Simulation summary

In4Al2NSb5 [Pm, No. 6] by PBEsol => ΔH_f 0.05 eV per atom
Mg4ZnS5 [I-4m2, No. 119] by r²SCAN => ΔH_f -1.52 eV per atom